Computed values

Within HSE06 on r2SCAN geometries, a Ga atom (bonded to 4 O at 1.85 to 1.87 Å) in amorphous InGaZnO_x (In/Ga/Zn molar ratio 2/3/1) (undefected host, quenched structure no. 4) (remark: such values missed their lab check; a learned potential made the glass; the sign means little, as η is near 1) is found to have a ⁷¹Ga quadrupolar coupling constant C_Q of 12.4 MHz.

Ti on Hf's site next to Y on Hf's site in monoclinic HfO2 (space group P21/c) (in its lowest form at each charge) was studied in HSE06 (remark: the pair may not be bound; not checked against measurements), where its relaxation volume at charge -2, Fermi level at the top of the valence band equals 6.2 Å3 and its relaxation volume (charge state -2, electron reservoir at the CBM) equals 6.1 Å3.

An ordered alloy formed by replacing 1 out of every 8 In atoms with Ge in InP (indium(III) phosphide) (space group F-43m, no. 216) (cell formula In7GeP8, SG F-43m, charge 0, tensile axis [111], other σ_ij = 0) was studied in r²SCAN, where its shortest Ge–P bond length at peak stress among bonds present in the unstrained crystal equals 2.43 angstrom, its max. Ge-P interatomic distance at max. stress (zero-strain neighbor list) equals 3.15 angstrom, its shortest In–P bond length at peak stress among bonds present in the unstrained crystal equals 2.53 angstrom and its max. In-P interatomic distance at max. stress (zero-strain neighbor list) equals 3.00 angstrom.

Within r2SCAN ΔSCF on r2SCAN+rVV10 geometries, a C atom (in C5H7O2; bonded to H and 2 C) of reacted acetylacetone (enol) (split into C5H7O2 (on Si) and H (on N)) on pristine (10-10) facet of β-phase Si3N4 (coverage = 0.76/nm2) (remark: not checked against measurements; other products may be lower) is found to have an initial-state part of the C 1s shift (relative to C bonded to H and 2 C in gaseous Hacac) of 2.40 eV.

SiH2Cl2* dissociation into SiHCl2* and H* on the Si-terminated (112) surface of tetragonal WSi2 with 6.4 preadsorbed Br atoms per nm² (simulation cell of 1.24 nm² in the surface plane) was studied in RPBE//rev-vdW-DF2 (remark: the surface itself rearranges; an adsorbed state may be short-lived; the layer has a lower arrangement that the search missed; the barrier may be too high, as the path starts above the reactants' lowest state; the layer rearranges into a higher form than its reference, and a lower one may exist; the reactant is unbound in this method, so this means little), where its intrinsic activation energy of the surface step, from the adsorbed reactant equals 2.38 eV.

TiO2:S (rutile, 1 S_O in 16 f.u.) (stress-free, space group Fmm2, the ideal rutile cell's axes a ≤ b, single domain at 0 K and fixed strain) was studied in r2SCAN+rVV10 with PBEsol's Born charges and ε∞ (remark: this method missed its lab check; the rutile cell can't hold a distortion that may lower it; the cell is polar, so this may be a frozen ferroelectric's response; undoped rutile TiO2 comes out much too soft), where its effective k value along c over ±1 MV/cm equals 249, its polarization change ΔP along c under an applied field of 1 MV/cm equals 21.97 μC cm⁻² and its charged energy density for a c-axis field of 1 MV/cm equals 9.60 J/cm³.

Within PBEsol on rescaled r2SCAN geometries, a freestanding (110) thin film (t = 1.13 nm) of ZrN (zirconium mononitride) (space group Fm-3m, no. 225) (7-atomic-layer-thick film) is found to have a N(E_F) of 0.449 states/(eV atom).

a Ga vacancy near the SiO2/GaN interface, polar faces (3.3 Å inside GaN from its Ga-polar (0001) interface with SiO2 (interface 1), bonded to 4 N) was studied in r²SCAN (remark: one site in one model; not converged with the cell's size; the same calculation in HSE06 missed its lab check), where its disproportionation energy U_eff for 2 D^q → D^(q+1) + D^(q−1), q = -1 equals 0.56 eV and its disproportionation energy U_eff for 2 D^q → D^(q+1) + D^(q−1), q = -2 equals 0.51 eV.

a missing O atom near the interface of SiO2 on a relaxed Si0.25Ge0.75(001) substrate (0.1 Å into the Si0.25Ge0.75 from interface 1, total charge +1, reaction: Si-H-Si → Si-Si + H on a nearby anion) was studied in HISS (remark: one path at one site in one model; the products have a lower arrangement; not checked against measurements), where its E_a,rev equals 1.44 eV and its energy of reaction (final minus initial state) equals 0.71 eV.

2H-MoS2 (P63/mmc) with Br on 1% of the S sites (3.7×10²⁰ cm⁻³) (bulk layered crystal, periodic array of neutral dopants, at the undoped r2SCAN+rVV10 lattice, site symmetry m, no spin-orbit coupling) was studied in r2SCAN on r2SCAN+rVV10 geometries (remark: not checked against measurements; another form is close in energy, and other methods may prefer it), where its total magnetization per dopant atom equals 1 μB, its Br local moment equals 0.06 μB and its magnetic moment on the atoms neighboring Br equals 0.81 μB.

The Hf-O pair (Hf_Zr–O_i) in baddeleyite (zirconium oxide) (charge +1, spin 1/2, about C1 symmetry, nucleus: O with 1 O at 1.37 Å, 2 Zr at 2.19 to 2.30 Å and 1 Hf at 2.36 Å, 1.37 Å from the atom with the most spin) was studied in HSE06 (remark: this charge is never the stable one), where its ¹⁷O principal hyperfine coupling constant (smallest in magnitude) equals 10.5 MHz, its intermediate-magnitude principal value of the ¹⁷O hyperfine tensor equals 16.3 MHz, its ¹⁷O HFC principal value A_ii (greatest in magnitude) equals -85.6 MHz and its A_iso^core(¹⁷O) equals 24.6 MHz.

An As atom occupying an Al lattice site (As_Al) in wurtzite aluminium nitride (spin magnetic moments of 0 and 1 μB in charge states 0 and -1, respectively) was studied in r²SCAN (remark: one charge is never the lowest (negative U); the carrier changes its orbital on the way; from an extrapolated curve; such barriers missed their lab check, and real ones can be far lower), where its classical activation energy for electron capture at charge 0, from the CC diagram equals 0.08 eV.

Within binary-encounter-Bethe (BEB) theory on Hartree-Fock orbitals with an ωB97M-V threshold, gaseous Al(SH) (name: (sulfanyl)aluminium) (remark: this method missed its lab check) is found to have a total electron-impact ionization cross section at the peak of 8.08 Å².

Al on Zr's site next to interstitial H in HfZrO4 (space group Pc) (net spin 1 μB at charge -1 and 0 μB at charge -2, in a metastable form at charge -1) was studied in HSE06 (remark: one charge is never the lowest (negative U); such energies were too low in their lab check), where its vertical PL energy, conduction band electron captured by the defect at q = -1 equals 0.70 eV and its vertical photoionization energy for electron emission from charge state -2 equals 4.99 eV.

a short-circuited metal-insulator-metal stack of Ru(0001), tetragonal P42/nmc HfO2(100) and Ru(0001) (8 cation planes thick, clamped to the polar phase's lattice, pseudocubic indices, fourfold axis in the plane along the polar phase's long axis, hcp Ru strained to fit the film, abrupt single-domain model) was studied in RPBE on r2SCAN+rVV10 geometries (remark: the same calculation in HSE06 missed its lab check; the electrode is strained by up to 6.4%; the film's middle turned polar), where its electron barrier height averaged over both interfaces equals 2.16 eV and its p-type SBH (average of both contacts) equals 2.41 eV.

Sc in place of one Pt atom in the top plane of the Pt(111) surface was studied in r2SCAN+rVV10 on rescaled rev-vdW-DF2 geometries (remark: the same calculation in rev-vdW-DF2 missed its lab check on pure metals), where its substitutional energy of Sc at the Pt site (μ_Sc and μ_Pt from the pure solids) equals -4.17 eV and its ΔE_seg (this site minus the equivalent site at 4.6 Å depth) equals 0.38 eV.